crystal	case	functional	remark	mean energy of the fourth-lowest Ti d level in the conduction band (above the valence band edge) [eV]	bottom of the fourth-lowest Ti d level in the conduction band (above the valence band edge) [eV]	top of the fourth-lowest Ti d level in the conduction band (above the valence band edge) [eV]	filling of the fourth-lowest Ti d level in the conduction band [%]	share on Ti of the fourth-lowest Ti d level in the conduction band [%]
R3m InGaZnO4 with Ti substituted for 6.25% of the Ga atoms (7.7×10²⁰ cm⁻³)	Ga and Zn ordered into separate layers, periodic impurities in the neutral charge state, lattice vectors from r2SCAN before doping, SOC off	TASK on r2SCAN geometries	not checked against measurements; dopant states pin the Fermi level, so the carrier count is an estimate	5.74	5.44	5.97	0.0	38